Crystal & Theory & Remark & Result \\
\hline
gaseous RuO3(SiH2ClO)Cl & ωB97X-D3(BJ) & a species has a lower, rearranged form & dipole moment 2.63 D \\
gaseous TaF4(NH2) & PBE0-D3(BJ) & - & dipole moment 2.40 D; HOMO energy -8.99 eV; computed HOMO-LUMO gap 6.77 eV; zero-point energy 91.3 kJ/mol; standard entropy at 298 K 368 J/(mol K); harmonic wavenumber of the strongest infrared band 691 cm-1 \\